Simulation summary

Task: estimate the r2SCAN meta-GGA result for magnesium silicide (P$\bar{6}$2m).
Answer: incompressibility 61 GPa
As measured, Mg2Si (Fm-3m) has a bulk modulus of 57 GPa.

Q: What does r2SCAN+U give for Ba4TiNb3O12 (Im-3m)?
A: The unscreened free-electron (Drude) plasma energy is 4.01 eV, the energy of the lowest plasmon mode is 1.88 eV, the width of the transparency window above the plasmon is 2.49 eV, the solar absorptance α$_s$ (opaque) is 50 %, the T$_{vis}$ of a 10 nm film is 98 % and the average interband contribution to Im(ε) in the 800–2500 nm range is 0.57.

Q: What does r2SCAN+rVV10 shifted to the HSE06 gap give for K$_2$HgAuCl$_6$ (C2/m)?
A: The refractive index at 589 nm for light polarized along b is 1.23, the index of refraction at 58° to the a-axis for a wavelength of 589 nm is 1.85 and the RI at 589 nm (32° from the c axis) is 1.99.

Q: What does r2SCAN meta-GGA give for LiCoGa$_5$ (P4/mmm)?
A: The Co-3d N(E$_F$) per eV per Co atom is 0.74, the Ga-4s N(E$_F$) per eV per Ga atom is 0.062 and the Ga-4p N(E$_F$) per eV per Ga atom is 0.25.

Task: estimate the r2SCAN meta-GGA result for MnRu$_2$ (C2/m).
Answer: net magnetic moment μ 0.0 μB/atom

Q: What does r2SCAN + SOC give for C18H13BrO2S (P21)?
A: The valence-band spin splitting is 0.00 meV and the energy separation of the spin-split conduction bands is 0.00 meV.

Task: estimate the r2SCAN+U result for RuCrSr4O8 (Cmmm).
Answer: formation energy per atom -2.7 eV atom⁻¹

Q: What does r2SCAN meta-GGA give for MoCo8 (I4/mmm)?
A: The mean Bader effective charge Q$_B$ of Mo is 0.51 e and the mean Bader effective charge Q$_B$ of Co is -0.06 e.

Task: estimate the r2SCAN meta-GGA result for Ni$_7$Ge$_8$ (P2/m).
Answer: DOS at the Fermi level 0.33 per eV per atom

Q: What does r2SCAN+U give for lanthanum cobalt manganite (R$\bar{3}$)?
A: The mean Bader basin volume V$_{Bader}$ of La is 17.3 Å³, the mean Bader basin volume V$_{Bader}$ of Co is 8.2 Å³, the mean Bader basin volume V$_{Bader}$ of Mn is 6.5 Å³ and the mean Bader basin volume V$_{Bader}$ of O is 11.4 Å³.

Task: estimate the r2SCAN meta-GGA result for zirconium monoboride (Pnma) (remark: metallic, and in good metals electrons carry most of the heat).
Answer: ratio of bulk to shear moduli (K/G) 1.22, longitudinal wave velocity 7.70 km/s, shear sound velocity 4.81 km/s, mean acoustic wave velocity 5.30 km/s, Debye temp. 661 K and minimum lattice thermal conductivity 1.7 W/(m K)

Q: What does r2SCAN+rVV10 give for Rb$_3$SnBr$_7$ (Cm)?
A: The distance between the nearest tin and bromine atoms is 2.60 Å and the distance between the nearest rubidium and bromine atoms is 3.35 Å.

Task: estimate the r2SCAN+U shifted to the HSE06 gap result for MnKO2 (P21/m).
Answer: RI at 589 nm (26° from the c axis) 1.73, index of refraction at 31° to the a-axis for a wavelength of 589 nm 1.91 and refractive index at 589 nm for light polarized along b 2.07

Q: What does r2SCAN+U give for CoVAsO$_6$ (P$\bar{3}$1c)?
A: The average on-site plus induced spin moment μ$_s$ per Co is 3 Bohr magnetons.

Task: estimate the r2SCAN meta-GGA result for Bi$_2$O$_2$(BO$_3$) (Cmc2$_1$).
Answer: stiffness matrix element C$_{44}$ 42.9 GPa, stiffness matrix element C$_{55}$ 33.0 GPa and stiffness matrix element C$_{66}$ 50.3 GPa

Q: What does r2SCAN+U shifted to the HSE06 gap give for Fe$_2$OCl$_2$ (Fddd)?
A: The long-wavelength index of refraction is 1.99, the high-frequency dielectric constant is 3.96, the real refractive index (589 nm) is 2.04, the long-wavelength refractive-index anisotropy is 0.035, the double refraction for 589 nm light is 0.036 and the V-number is 25.